First-principles data

compound  symmetry  method  remark  result  measured
Ca5MgHfO8 (100) surface  Immm  r²SCAN  -  surface energy per unit area 1.4 J m-2  -
Y5Rh4Ge10  P4/mbm  r²SCAN  -  cell volume per atom 19 Å³/atom  -
Ca2CrTiO6  P21/c  r2SCAN+U  -  shear modulus G 111 GPa; elastic modulus 279 GPa  -
Al5As3S3 (101) surface  I212121  r2SCAN+rVV10  may be polar  surface energy per unit area 1.0 J m-2  -
Bi2O3  Fd-3m  r2SCAN+rVV10  -  E_form -1.3 eV atom⁻¹  Bi2O3 (α, P21/c): formation enthalpy = -571 kJ/mol (298 K)
Ge31NbTe8Se24  R3m  r2SCAN+rVV10  -  magnetization M 0.0 Bohr magnetons per atom  -
Na5TlCo2Hf2V6O24  C2  r²SCAN  -  E_form -2.5 eV atom⁻¹  -
Cs3Pt2  R-3  r2SCAN+rVV10  -  cell volume per atom 39 Å³/atom  -